Calculated properties

PbCdHgSn2S5 [I4mm] | PBE | average DOS within approximately ±0.4 eV of the Fermi level: 0.179 states/eV per atom
tetragonal CoNiIn₂ [P4/mmm] | revPBE | magnetization M: 0.19 μB per atom
MnP, (100)-oriented film, thickness t ≈ 10 Å | PBEsol | calculated bandgap: 0.00 eV
LaFe4P12 [Im-3] | PBEsol | average DOS within approximately ±0.4 eV of the Fermi level: 0.290 states/eV per atom
β-Sn [I41/amd], (110) surface, 8.2 Å film | PBEsol | WF: 4.43 eV [measured: Sn (I41/amd): work function = 4.38 eV (clean surface in vacuum)]
monoclinic SnGe₃AsS₂Cl [Pm] | HSE06@PBE | calculated min. direct gap: 1.058 eV
GeSi7 [P-43m] | PBEsol | lattice parameter a: 5.457 angstrom
monoclinic ZnSiPAs [Cc], aluminum substitutional on silicon, 1/8 substitution | LDA | calculated largest eigenvalue gap in the neighborhood of the Fermi level: 1.079 eV | calculated gap between the highest occupied and lowest unoccupied levels: 0.000 eV
cubic SnSi₇ [P-43m] | HSE06 | calculated bandgap: 0.75 eV
hexagonal ZrWN₂ [P-6], titanium substitutional on zirconium (6-fold site), dopant: Ti, 11.1% | PBE | average DOS within approximately ±0.4 eV of the Fermi level: 0.164 states/eV per atom
rhombohedral Al₂PAs(11-20) surface [R3m], thickness t = 11.8 Å | PBE | conduction band minimum below the vacuum level: 4.50 eV
3C-SiC [F-43m], In substituting for Si, 1 in 16 | PBEsol | substitution energy: 4.15 eV
tetragonal Hf₂Si [I4/mcm], neutral hafnium monovacancy, 24-atom supercell | PBE | average DOS within approximately ±0.4 eV of the Fermi level: 0.649 states/eV per atom
Cd2SeTe [Pmn21], Bi substituting for Te, 12.5% Bi | r2SCAN | lattice parameter a: 4.411 angstrom | lattice parameter b: 7.872 angstrom | lattice parameter c: 7.384 angstrom | mean distance between the dopant and its 4 nearest neighbours: 2.869 angstrom | relative change in volume per atom: 0.266 %
θ-Al₂O₃(100) surface, thickness t = 11.6 Å | PBEsol (remark: doubtful: it includes the strain energy of another functional's geometry) | surface energy per unit area: 0.73 J/m^2 [measured: Al2O3 (phase not stated): mean surface energy = 0.9 J/m²]
cubic Sc₃AlN₄ [P-43m], neutral argon interstitial, 32-atom supercell | HSE06 | calculated largest eigenvalue gap in the neighborhood of the Fermi level: 2.512 eV | calculated gap between the highest occupied and lowest unoccupied levels: 2.512 eV